DFT results

a-SiO₂ (1.4 free OH nm⁻²), etch step (*O)3Si(OH) + HF(g) + H2O(g) → (*O)2SiF(OH) + *OH + H2O(g) (HF breaking the Si-O back bond, with H2O as the proton's relay), at the Si that starts bonded to O at 1.62, O at 1.64, O at 1.64 and O at 1.66 Å, whose 1.66 Å bond breaks, 1.45 nm² cell; HSE06-D3(BJ)//r2SCAN+rVV10 (remark: one patch of a glass that a learned potential made; one site of one small amorphous model; the surface is metastable, as it has a lower form); computed energy gap Eg of the thin slab with its surface states prior to the reaction: 6.89 eV; E_HOMO (slab, before reaction, vs. vacuum): -8.95 eV; energy of the lowest unoccupied state of the initial slab, referenced to vacuum: -2.05 eV; computed electronic gap of the thin product slab (surface states included, no gas-phase products present): 7.11 eV; highest occupied energy level of the slab relative to vacuum after the reaction step and removal of any gaseous product: -8.60 eV; vacuum-referenced energy of the slab's lowest unoccupied state after reaction and desorption of any volatile product: -1.49 eV
(0001) face of beta-Si₃N₄ carrying 6.0 OH and 6.0 NH groups per square nanometer, etch step (*N)2(*NH)Si(OH) + H2O(g) → (*N)(*NH)Si(OH)2 + *NH (H2O breaking the Si-N back bond (to *N), with a neighbouring group of the surface as the proton's relay), 1.50 nm² cell; HSE06-D3(BJ)//r2SCAN+rVV10 (remark: one edge is a state of the slab's back; the surface is metastable, as it has a lower form); computed energy gap Eg of the thin slab with its surface states prior to the reaction: 5.02 eV; E_HOMO (slab, before reaction, vs. vacuum): -7.26 eV; energy of the lowest unoccupied state of the initial slab, referenced to vacuum: -2.24 eV; computed Eg of the thin slab with adsorbed products, surface states included: 5.05 eV
hydroxylated α-Al₂O₃(0001) surface with 15.3 nm⁻² of bridging OH, reaction O-AlMeCl* + H2O2 → O-AlCl(OMe)* + H2O (oxidant's insertion; following O-H* + AlMe2Cl → O-AlMeCl* + CH4; the grafted Al is bonded to one O and two OH of the surface), 1.37 nm² cell; HSE06-D3(BJ)//r2SCAN+rVV10; computed initial band gap Eg of the thin slab with its surface states: 5.56 eV; pre-reaction HOMO level of the slab relative to E_vac: -6.87 eV; E_LUMO of the slab vs. vacuum (before the step): -1.31 eV; computed final-state band gap Eg of the thin slab (with surface states, without any gas-phase product): 5.94 eV; highest occupied level of the slab relative to the vacuum level after the reaction and removal of any gaseous product: -7.09 eV; E_LUMO − E_vac of the slab after reaction, with any gaseous byproduct removed: -1.15 eV
amorphous Si2N2O with 1.7 NH2, 3.4 OH and 3.4 NH per nm², etch step (*NH)(*O)Si(OH)2 + H2O(g) → (*O)Si(OH)3 + *NH2 (H2O breaking the Si-N back bond, with a neighbouring group of the surface as the proton's relay; once the site has reacted with 1 H2O), at the Si that starts bonded to O at 1.62, O at 1.63, O at 1.66 and N at 1.71 Å, whose 1.71 Å bond breaks, 1.18 nm² cell; HSE06-D3(BJ)//r2SCAN+rVV10 (remark: one patch of a glass that a learned potential made; one site of one small amorphous model; the surface is metastable, as it has a lower form); computed energy gap Eg of the thin slab with its surface states prior to the reaction: 5.05 eV; E_HOMO (slab, before reaction, vs. vacuum): -5.99 eV; energy of the lowest unoccupied state of the initial slab, referenced to vacuum: -0.93 eV
fluorinated monoclinic ZrO2(-111), with 18.0 F per nm², etch step HBr(g) → Br (on 1 Zr) + H (on 1 O), with the surface's Zr-F and Zr-F formed, and O-Zr and Zr-F parted (HBr splitting its H-Br bond, starting over Zr and O), 1.33 nm² cell; HSE06-D3(BJ)//r2SCAN+rVV10 (remark: the surface is metastable, as it has a lower form); computed energy gap Eg of the thin slab with its surface states prior to the reaction: 5.85 eV; E_HOMO (slab, before reaction, vs. vacuum): -10.49 eV; energy of the lowest unoccupied state of the initial slab, referenced to vacuum: -4.64 eV; computed Eg of the thin slab with adsorbed products, surface states included: 3.93 eV
Ge(111) with a single hydrogen atom chemisorbed on each first-layer germanium atom, etch step (*Ge)GeH2(OH) → *GeH + GeH(OH)(g) (GeH(OH) leaving), 1.25 nm² cell; HSE06-D3(BJ)//r2SCAN+rVV10 (remark: its k-points omit Γ, so the gap may be too wide); computed energy gap Eg of the thin slab with its surface states prior to the reaction: 1.82 eV; E_HOMO (slab, before reaction, vs. vacuum): -5.07 eV; energy of the lowest unoccupied state of the initial slab, referenced to vacuum: -3.25 eV; computed thin-slab energy gap at the reaction saddle point, taking surface states into account: 1.52 eV; computed electronic gap of the thin product slab (surface states included, no gas-phase products present): 1.82 eV; highest occupied energy level of the slab relative to vacuum after the reaction step and removal of any gaseous product: -4.87 eV
Si(110) with a single fluorine atom chemisorbed on each first-layer silicon atom, etch step (*Si)(*SiF)2SiF + HCl(g) → (*Si)(*SiF)SiClF + *SiHF (HCl breaking the Si-Si chain bond), 1.25 nm² cell; HSE06-D3(BJ)//r2SCAN+rVV10 (remark: its k-points omit Γ, so the gap may be too wide); computed energy gap Eg of the thin slab with its surface states prior to the reaction: 2.43 eV; E_HOMO (slab, before reaction, vs. vacuum): -7.38 eV; energy of the lowest unoccupied state of the initial slab, referenced to vacuum: -4.95 eV; computed thin-slab energy gap at the reaction saddle point, taking surface states into account: 2.36 eV; computed Eg of the thin slab with adsorbed products, surface states included: 2.45 eV
Cl-covered Si₀.₅Ge₀.₅(100) surface (2×1, 1 Cl on each dimer atom), etch step (*Ge)GeCl3 + *Si-Cl → *Ge-*Si + GeCl4(g), where the two that stay were already bonded before the step (GeCl4 leaving, with a neighbour's Cl; once the site has reacted with 2 HCl), at the Ge that starts bonded to Cl at 2.15, Cl at 2.15, Cl at 2.16 and Ge at 2.49 Å, whose 2.49 Å bond breaks, 1.22 nm² cell; HSE06-D3(BJ)//r2SCAN+rVV10 (remark: includes the strain of a crowded layer; its electronic state is in doubt; its k-points omit Γ, so the gap may be too wide; one random arrangement of the alloy); computed thin-slab energy gap at the reaction saddle point, taking surface states into account: 0.53 eV
pristine (110) facet of InP, reaction Zn(C2H5)2(g) → ZnC2H5* + C2H5* (dissociative adsorption; ZnC2H5 goes to the P atom and C2H5 to the In atom) at two bonded surface atoms (bare In and bare P), 1.47 nm² cell; HSE06-D3(BJ)//r2SCAN+rVV10 (remark: its k-points omit Γ, so the gap may be too wide); computed initial band gap Eg of the thin slab with its surface states: 2.37 eV; pre-reaction HOMO level of the slab relative to E_vac: -5.83 eV; E_LUMO of the slab vs. vacuum (before the step): -3.46 eV; computed E_LUMO − E_HOMO of the thin slab in the TS configuration (surface states counted): 2.37 eV; computed thin-slab Eg including surface states in the adsorbed-product state: 2.41 eV
H-terminated Si(001)-(2×1) slab with both in-plane lattice constants changed by −3.0%, neutral S atom on Si's site, 2.22 nm² cell; HSE06-D3(BJ)//r2SCAN+rVV10 (remark: a carrier lies partly on the slab's underside; a state is metallic, and so sensitive to the k-mesh; its electronic state is in doubt; its k-points omit Γ, so the gap may be too wide); computed gap of the thin slab with its surface states (with S in the top atomic layer, without that site's H): 0.06 eV